Formula, Space group, Theory, Volume-normalized absorption cross section of a small nanosphere in water (400–700 nm) [μm²/μm³], Volume-normalized absorption cross section of a small nanosphere in water (700–1350 nm) [μm²/μm³]
Nb2B, I4/mcm, r2SCAN, 11, 3.7